Simulation summary

According to r2SCAN+rVV10, a single Mo adatom on Cu(100) with a quarter monolayer of I (remark: not checked against measurements; a lower route may have been missed; the added element's arrangement is assumed) has a lowest-barrier direction's hop activation energy of 0.517 eV.